Simulation summary

With r2SCAN, we obtain for ordered PtGe0.5Si0.5 in Pmn2_1, no. 31 (in the Ni2GeSi lattice) a density of states within about 0.4 eV of the Fermi energy of 0.196 states/eV per atom.
Calculations on IrRu in R-3m, no. 166 with PBEsol yield a density of states within about 0.2 eV of the Fermi energy of 0.890 states/eV per atom, an avg. Fermi velocity v_F of 7.092 10⁵ m/s, a Drude plasma energy ħω_p averaged over directions of 9.944 eV, a free-carrier plasma energy in the ab plane of 10.12 eV, an intraband plasma frequency ω_p (E ∥ c) of 9.584 eV and a direction-averaged resistivity scaling figure of merit (ρ_0λ) of 4.013 10⁻¹⁶ Ω m².
Calculations on MgPb2SnS4 in P2/m, no. 10 (ε_[100] = -1.2%, uniaxial) with r2SCAN yield a strain energy of 0.663 meV/atom and a uniaxial stress (tension positive) of -0.770 GPa.
Calculations on ZnGaAlS2O2 in C2, no. 5 (-1% (001) biaxial strain) with r2SCAN yield a volume of 16.2 Å³/atom.
Calculations on ordered HgS0.2Se0.6Te0.2 in R3m, no. 160 with PBEsol (remark: without LO-TO splitting) yield a highest phonon wavenumber at q = 0 (without LO–TO splitting) of 250 1/cm.
Calculations on Ti6HfNb2In3 in Cmmm, no. 65 with PBEsol yield an enthalpy of formation of -0.15 eV atom⁻¹.
Calculations on Ba2HFCl2 in P-4m2, no. 115 with vdW-DF2 (remark: doubtful) yield a directionally averaged hole effective mass (harmonic mean) of 4.285 m₀.
Calculations on CaLaPdZn2 in Imm2, no. 44 (under biaxial strain of +2.4% in the (100) plane, other dimensions fixed) with HSE06 yield a theoretical electronic band gap of 0.00 eV.
With HSE06, we obtain for Hf3ScTi4As4 in I4mm, no. 107 an enthalpy of formation of -1.06 eV atom⁻¹.
Calculations on Li2LaAlO4 in I-42m with GAM yield an ε_s of 16.5.
Calculations on Cd2MgSe3 in Imm2 with r2SCAN yield a theoretical electronic band gap of 1.70 eV.
Calculations on α-Li2O (ε_[110] = +0.8%, uniaxial) with LDA yield a theoretical E_g^dir of 5.803 eV.
Calculations on CuZn2Ga in Pmm2, no. 25 with HSE06 yield a volume of 14.4 Å³/atom.
With PBEsol, we obtain for CaMgTe2 in R-3m, no. 166 an elastic tensor component C13 of 29.74 GPa, an elastic tensor component C33 of 77.27 GPa, an elastic tensor component C44 of 29.97 GPa, a Hill-averaged Poisson ratio of 0.254, an aggregate compressional wave velocity V_P of 4.159 km/s and a transverse sound velocity v_t of the polycrystalline aggregate of 2.390 km/s.
Calculations on BaIrF6 in R-3m, no. 166 with LDA yield a net magnetization of 0.12 Bohr magnetons per atom.
With rigid-ion Morse (force field), we obtain for MgSnO3 in P21/m (-2.4% uniaxial strain along [010], other dimensions held) (remark: without LO-TO splitting) a highest phonon wavenumber at q = 0 (without LO–TO splitting) of 797 1/cm.
With r2SCAN+D3(BJ)-ATM, we obtain for Ba2CdTeO6 in R-3, no. 148 an ε_s of 16.6.
With HSE06, we obtain for Ag2TeBr4I2 in I4/m, no. 87 a theoretical E_g^dir of 1.295 eV.
With PBEsol, we obtain for Na6In2As3P in Cm a theoretical electronic band gap of 0.45 eV.
With PBEsol, we obtain for Y6InBiO2 in Fm-3m (-0.5% uniaxial strain along [110]) (remark: without LO-TO splitting) a highest phonon wavenumber at q = 0 (without LO–TO splitting) of 386 1/cm.
With rVV10, we obtain for MgSc2Zn in Cmmm a density of states within about 0.4 eV of the Fermi energy of 0.988 states/eV per atom.
With PBEsol, we obtain for TaTiSi2P2 in P4mm a density of states within about 0.2 eV of the Fermi energy of 0.243 states/eV per atom, a shear modulus (VRH average) of 88.62 GPa, an E_Hill of 226.2 GPa, an elastic tensor component C11 of 312.1 GPa, an elastic tensor component C12 of 99.46 GPa and an elastic tensor component C13 of 78.58 GPa.
When Si0.5Ge0.5 (alloy, amorphous) is measured, the optical gap is 1.43 eV (film, hydrogenated a-Si,Ge:H, about 50 at.% Ge, magnetron sputtered, Tauc plot). Calculations on ordered Si0.5Ge0.5 in P-6m2, no. 187 (+1% (0001) biaxial strain) with PBE0-1/3 yield a theoretical electronic band gap of 2.06 eV.
Calculations on Ag2Ni3In in R-3m, no. 166 with LDA yield a theoretical electronic band gap of 0.00 eV.